Simulation summary

r2SCAN+rVV10 gives Br4NaTi in P21/c a cell volume per atom of 27 Å³ per atom.